{"compound": "CuPt-ordered GaAlAs2", "space_group": "R3m", "system": "at 1.5 GPa", "method": "MACE-MPA-0 (machine-learned potential)", "average volume per atom [Å3/atom]": 23.1}
{"compound": "W2MoGe3Si3", "space_group": "I4mm", "method": "r2SCAN", "average volume per atom [Å3/atom]": 14.2}
{"compound": "PtTiSi", "space_group": "Pnma, #62", "method": "PET-MAD-S 1.6 (machine-learned potential)", "average volume per atom [Å3/atom]": 14.8}
{"compound": "Li₈SiGeO₈", "space_group": "Amm2, #38", "system": "uniaxial strain ε = -1.6% along [010]", "method": "rigid-ion Morse (force field)", "energy difference ΔE with respect to the unstrained lattice [meV atom⁻¹]": 0.905, "applied uniaxial stress (σ > 0 for tension) [GPa]": -1.886}
{"compound": "TiPbN₂", "space_group": "R3̄m, #166", "method": "PET-OMat-S (machine-learned potential)", "K_0 [GPa]": 148}
{"compound": "In₅GaN₆", "space_group": "P6̄m2, #187", "method": "r2SCAN", "density [g/cm3]": 7.039, "avg. NN distance r_NN [angstrom]": 2.140, "a [angstrom]": 3.706, "c [angstrom]": 14.43, "average nearest-neighbor distance at the 5-coordinate In site [angstrom]": 2.261}
{"compound": "WMg₆SeO₁₂", "space_group": "R3̄, #148", "method": "PBEsol", "C33 [GPa]": 227.1, "C44 [GPa]": 81.88, "Poisson's ratio (Voigt–Reuss–Hill average)": 0.273, "longitudinal sound velocity v_l (polycrystalline) [km s⁻¹]": 7.200, "transverse elastic wave velocity in the polycrystal [km s⁻¹]": 4.026, "elastic Debye temperature θ_D [K]": 608.7}
{"compound": "rutile (TiO₂)", "system": "+3% biaxial (110) strain at constant perpendicular cell length", "method": "HSE06", "theoretical min. direct gap [eV]": 3.330, "measured": "unstrained TiO2 (rutile, P42/mnm): smallest direct gap = 3.2 eV"}
{"compound": "Al₃GaO₆", "space_group": "R3̄, #148", "method": "SevenNet-l3i5 (machine-learned potential)", "shear modulus (VRH average) [GPa]": 108.5, "E_Hill [GPa]": 270.2, "C11 [GPa]": 394.7, "C12 [GPa]": 128.4, "C13 [GPa]": 64.66, "C33 [GPa]": 309.8}
{"compound": "AgLiCO₃", "space_group": "Cc, #9", "method": "revPBE", "remark": "doubtful", "direction-averaged hole mass m_h (harmonic mean) [m0]": 2.314}
{"compound": "Ruddlesden-Popper Sr2ZrO4", "space_group": "I4/mmm", "system": "-2.4% uniaxial strain along [001]", "method": "PET-OMAD-S (machine-learned potential)", "average volume per atom [Å3/atom]": 15.0}
{"compound": "TiTaHf₂Si₄", "space_group": "Pm, #6", "method": "PBEsol", "enthalpy of formation [eV per atom]": -0.77}
{"compound": "Zn₄S₃Se", "space_group": "P3m1, #156", "method": "Stillinger-Weber (force field)", "C44 [GPa]": 26.73}
{"compound": "Zr₅C₂N₃", "space_group": "R3̄m, #166", "system": "+1.2% equibiaxial strain in (0001)", "method": "PBEsol", "ε_zz (z normal to the (0001) plane) [%]": -0.761}
{"compound": "HfNi2Si2", "space_group": "I4/mmm", "method": "PBEsol", "a [angstrom]": 3.711, "c [angstrom]": 9.603, "density [g/cm3]": 8.840, "avg. NN distance r_NN [angstrom]": 2.365, "shortest Ni–X distance (X in the first shell) [angstrom]": 2.240, "longest Ni bond length in the first coordination shell [angstrom]": 2.240}
{"compound": "NbN", "space_group": "Fm-3m", "method": "r2SCAN", "remark": "doubtful: it includes the strain energy of another functional's geometry", "enthalpy of formation [eV per atom]": -1.11, "measured": "NbN (ε, hexagonal, P63/mmc): formation enthalpy = -1.21 eV/atom"}
{"compound": "InGaP2", "space_group": "Pmn21", "method": "GFN1-xTB (tight binding)", "average volume per atom [Å3/atom]": 24.0}
{"compound": "ScLaO₃", "space_group": "P3m1, #156", "system": "external pressure of 2 GPa", "method": "revPBE", "remark": "doubtful", "direction-averaged hole mass m_h (harmonic mean) [m0]": 1.934}
{"compound": "NaSb₃O₉", "space_group": "P6/mmm, #191", "system": "-2% equibiaxial strain in (0001)", "method": "PBE", "average volume per atom [Å3/atom]": 14.3}
{"compound": "Hf2VN3", "space_group": "Immm", "system": "spins alternating (110) planes", "method": "r2SCAN", "density of states within about 0.4 eV of the Fermi energy [states/eV per atom]": 0.402, "maximum site-projected spin moment [μB]": 1.657}
{"compound": "NiPd₂Co", "space_group": "P4/mmm, #123", "method": "BLYP", "net magnetic moment μ [Bohr magnetons per atom]": 0.82}
{"compound": "Al₇Cu", "space_group": "C2/m, #12", "system": "-1.2% equibiaxial strain in (001)", "method": "PET-OMat-S (machine-learned potential)", "average volume per atom [Å3/atom]": 15.5}
{"compound": "Ga₄Te₂SeS", "system": "2D form, in-plane strain: -1.2%, biaxial", "method": "LDA", "remark": "doubtful", "electron affinity χ [eV]": 4.06}
{"compound": "SbVAs₂Br₂", "space_group": "P6̄m2, #187", "method": "LAK", "net magnetic moment μ [Bohr magnetons per atom]": 0.14}
{"compound": "IrRh2", "space_group": "P-3m1", "system": "-1.6% biaxial strain in the (0001) plane", "method": "PBE", "average volume per atom [Å3/atom]": 13.9}
{"compound": "GaN", "space_group": "P-6m2", "method": "GW (G0W0@LDA)", "theoretical min. direct gap [eV]": 2.716, "measured": "GaN (wurtzite, P63mc): band gap = 3.4 eV (at Γ)"}
{"compound": "Sn₂Hf₂S₇Se", "space_group": "Cm, #8", "method": "SevenNet-l3i5 (machine-learned potential)", "K_0 [GPa]": 36}
{"compound": "h-BN", "space_group": "P63/mmc", "system": "at 3 GPa", "method": "LDA", "theoretical energy gap [eV]": 3.04, "measured": "BN (hexagonal, P63/mmc) at ambient pressure: band gap = 6.4 eV (approximate)"}
{"compound": "GaCaLiAs₂", "space_group": "P3m1, #156", "system": "-1.2% equibiaxial strain in (0001)", "method": "PBEsol", "remark": "without LO-TO splitting", "highest-frequency Γ mode without LO–TO splitting [cm-1]": 395}
{"compound": "Zn₂HgCd₃Se₆", "space_group": "P3m1, #156", "method": "Stillinger-Weber (force field)", "remark": "without LO-TO splitting", "highest-frequency Γ mode without LO–TO splitting [cm-1]": 314}
{"compound": "Al2AsSb", "space_group": "P3m1", "method": "PBE+D3", "theoretical min. direct gap [eV]": 0.324}
{"compound": "WMoTe4", "space_group": "P-6m2", "system": "-1.6% uniaxial strain along [1-100]", "method": "vdW-DF-cx", "energy difference ΔE with respect to the unstrained lattice [meV atom⁻¹]": 2.784, "applied uniaxial stress (σ > 0 for tension) [GPa]": -2.069}